Computed values

crystal, space group, system, observed, method, remark, result
Co₄Ti₃Al, "Im3̄m, cubic", -, -, DFT-LDA, doubtful: it includes the strain energy of another functional's geometry, heat of formation -0.53 eV atom⁻¹
PtSn4-type IrSn₄, -, biaxially strained by -1.5% in the (001) plane, -, DFT (PBE), doubtful, DOS within ~0.2 eV of E_F 0.431 states/eV per atom
Si3C2, R3m, -4.5% biaxial strain in the (0001) plane, -, rev-vdW-DF2, -, volume per atom 11.1 A^3/atom
InAlNSb, "R3m, rhombohedral", -, -, PET-MAD-S 1.6 (machine-learned potential), -, wavenumber of the lowest-lying optical phonon at the Brillouin zone centre (negative if imaginary) 69.91 1/cm
Sb₂Se₂Te, -, "two-dimensional (2D) nanosheet, biaxial strain ε_∥ = -1.5%", -, hybrid DFT (HSE06), -, computed E_gap 1.10 eV
rutile MnF₂, -, -, "ordered moment = 5 μB (rutile, for Mn)", PBE+U, -, maximum local spin moment 4.563 μ_B
Ta₂O₅, "C2/m, monoclinic", starting from the C2 structure, -, MACE-MPA-0+D3(BJ) (machine-learned potential), -, energy difference ΔE with respect to the C2/m phase 0.00 meV atom⁻¹
PtPd₃CuAl₃, "P4mm, tetragonal", biaxially strained by -2.4% in the (100) plane, -, SevenNet-0 (machine-learned potential), -, E(ε) − E(0) 2.811 meV atom⁻¹; mean in-plane stress σ_∥ (positive = tensile) -1.409 GPa